Computed values

At the r²SCAN level, AlGaN$_2$ (P3m1) (-2.4% [11$\bar{2}$0] uniaxial strain) shows a mean electron effective mass of 0.26 electron masses.

According to PET-OMat-S (machine-learned potential), Cr$_2$MoZn$_{12}$ (I4/m) has a formation energy of 0.12 eV per atom.

According to PBEsol+SOC, Fe$_2$RuTa (P4/mmm) has a density of states within about 0.2 eV of the Fermi level of 1.110 states/eV per atom, a largest spin moment on one atom of 1.255 μB and a largest orbital moment on one atom, in size of 0.050 μB.

At the r²SCAN level, P (Pa$\bar{3}$) (under an applied pressure of 1.5 GPa) (remark: doubtful) shows a density of states within about 0.4 eV of the Fermi level of 0.328 states/eV per atom.